Computed values

formula, symmetry, functional, density of states within about 0.2 eV of the Fermi level [states/eV per atom]
TiPt3Au2, "Cmmm, no. 65", BEEF-vdW, 0.507